First-principles data

compound, symmetry, case, functional, remark, result
conversion of surface-bound H2 to 2 H adatoms on the Mo(110) facet with an EtCp surface density of 2.3 per nm², -, A = 1.75 nm², RPBE//rev-vdW-DF2, the saddle has no imaginary mode on a rigid slab; the saddle is mainly another motion than the bond's breaking; the clean surface's cell may differ in width, difference in gas-referenced transition-state energy between the covered and clean surfaces (covered − clean) 0.42 eV
Ge vacancy near the HfO2/Ge(001) interface, -, "Ge side of interface 1 (upper Ge(001) face adjoining HfO2), depth 4.7 Å, site with 4 Ge neighbors", r2SCAN, one site in one model; the same calculation in HSE06 missed its lab check, "effective electron correlation energy, U_eff, of the defect in charge state +1 0.09 eV"
α-cristobalite SiO2(101) with 4.9 single silanols per nm², -, "reaction O-SiH3* + MeNH2 → O-SiH2(NHMe)* + H2 (co-reactant's ligand exchange; following O-H* + SiH3(NiPr2) → O-SiH3* + HNiPr2; the grafted Si is bonded to one O of the surface), 1.63 nm² cell", HSE06-D3(BJ)//r²SCAN+rVV10 with a CCSD(T) cluster correction, not checked against measurements, reactant adsorption energy (negative if bound) -0.88 eV; reaction energy with reactants and products at infinite separation -0.81 eV; relative energy of the adsorbed product state before desorption (separated reactants = 0) -0.87 eV; desorption energy E_des of the gaseous product 0.06 eV
zinc-blende-type ZnS alloyed with Cd at a cation fraction of 16.7%, -, "cell and ions relaxed to zero stress, single Zn40Cd8S48 SQS cell", PBEsol, not checked against measurements, cell parameter a 5.432 Å
reaction Cu(hfac)(cod)(g) + 1/2 N2H4(g) → Cu(s) + Hhfac(g) + cod(g) + 1/2 NHNH(g), -, "Hhfac: hexafluoroacetylacetone (enol), cod: 1,5-cyclooctadiene, hfac: hexafluoroacetylacetonate", rev-vdW-DF2, "this method missed its lab check, putting depositions too far uphill", ΔE_el for the reaction 0.66 eV; reaction free energy at 200 °C with each gas at 1 bar -0.27 eV; reaction free energy at 300 °C with each gas at 1 bar -0.44 eV; reaction free energy at 400 °C with each gas at 1 bar -0.61 eV
Rh, Fm-3m, "palladium atoms randomly occupying rhodium lattice sites, 25.0 defects per 100 lattice sites", PBEsol, -, typical nearest-neighbor distance d(Pd–Pd) 2.69 Å; typical distance d(Pd–Rh) to the closest Rh atom 2.67 Å; typical nearest-neighbor distance d(Rh–Rh) 2.64 Å
grain-boundary diffusion of H along the (20-21)[1-210] symmetric tilt boundary of hcp Ru, -, -, r2SCAN, this method missed its lab check, "energy difference between substitutional H and the most stable state of H there 1.59 eV; relative energy of interstitial H, referenced to the most stable H state there 0.00 eV"
gas-phase dissociation W(C2Me2)(CO)5⁻ (in loosely held pieces) → W(C2Me2)(CO)4⁻ + CO, -, C2Me2: 2-butyne, ωB97M-V//ωB97X-D3(BJ), not checked against measurements, dissociation energy D_0 0.60 eV
monoclinic ZrO2, P21/c, "Tc on Zr's site, charge +2, spin 1/2, about C1 symmetry, nucleus: O with 1 Tc at 1.86 Å and 2 Zr at 2.26 to 2.29 Å, 1.86 Å from the atom with the most spin", HSE06, -, net p-electron spin within the atom's projector augmented-wave sphere 0.040 electrons
"amorphous mixed oxide of indium, gallium and zinc in the atomic proportions 1:3:2", -, "O atom (bonded to 2 Ga and 1 Zn; 2.81 Å from the defect) at interstitial H (charge +1; as a hydroxyl; nearest metals Zn at 2.4 Å, In at 2.5 Å, Zn at 2.6 Å, Ga at 2.8 Å and Zn at 3.5 Å)", LAK on r²SCAN geometries, such values missed their lab check; a learned potential made the glass, ¹⁷O quadrupole coupling C_Q (eQV_zz/h) 5.05 MHz
diamond-cubic Ge, Fd-3m, "C on Ge's site next to interstitial O, at the measured lattice, charge 0, Cs symmetry, local vibrational mode: the 4th highest of 5", r2SCAN, -, proportion of the vibrational mode's kinetic energy localised on the carbon of the defect 0.94; higher of the kinetic energy distribution (KED) fractions for the 2 germanium atoms 2.12 Å from the defect's carbon 0.02; lower of the kinetic energy distribution (KED) fractions for the 2 germanium atoms 2.12 Å from the defect's carbon 0.02; displacement angle θ relative to ⟨110⟩ (defect C) 0 °
"amorphous mixed oxide of indium, gallium and zinc in the atomic proportions 1:1:2", -, "Zn atom (bonded to 3 O and 1 H; to 4 O without the defect; 1.88 Å from the defect) at an O vacancy with one H 3.4 Å away (charge -1; as H on metal; the missing O was bonded to 1 Ga and 3 Zn; the metals nearest to the vacant site are Zn at 1.5 Å, Ga at 1.6 Å, Zn at 2.8 Å, Zn at 3.3 Å and Zn at 3.4 Å)", r2SCAN, "such values missed their lab check; a learned potential made the glass; metals trap two of the electrons, and in HSE06 such forms are almost never as stable as charge +1", ⁶⁷Zn quadrupole coupling C_Q (eQV_zz/h) 34.8 MHz; electric-field-gradient (EFG) asymmetry η 0.07